Computed values

## amorphous Ga-Zn oxide (Ga:Zn = 1:2), Zn atom (bonded to 5 O; 3.58 Å from the defect) at interstitial H (charge -1; as H on metal; nearest metals Zn at 1.6 Å, Zn at 1.6 Å, Ga at 3.0 Å, Zn at 3.5 Å and Zn at 3.6 Å)
HSE06 on r²SCAN geometries results
remark: such values missed their lab check; a learned potential made the glass; usually not the lowest form at this charge; includes a lasting rearrangement of the glass
⁶⁷Zn C_Q: -14.6 MHz

## amorphous Ga-Zn oxide (Ga:Zn = 1:5), Zn atom (bonded to 3 O; to 4 O without the defect; 1.78 Å from the defect) at an O vacancy (charge 0; the missing O was bonded to 1 Ga and 2 Zn; nearest metals Ga at 1.5 Å, Zn at 1.5 Å, Zn at 1.8 Å, Ga at 3.1 Å and Zn at 3.2 Å)
LAK on r²SCAN geometries results
remark: such values missed their lab check; a learned potential made the glass
⁶⁷Zn C_Q: 17.7 MHz

## amorphous In-Zn oxide (In:Zn = 1:5), Zn atom (bonded to 5 O; 3.83 Å from the defect) at an O vacancy (charge +2; the missing O was bonded to 4 Zn; nearest metals Zn at 2.1 Å, Zn at 2.4 Å, Zn at 2.5 Å, Zn at 3.1 Å and Zn at 3.2 Å)
HSE06 on r²SCAN geometries results
remark: such values missed their lab check; a learned potential made the glass; includes a lasting rearrangement of the glass
⁶⁷Zn C_Q: 16.8 MHz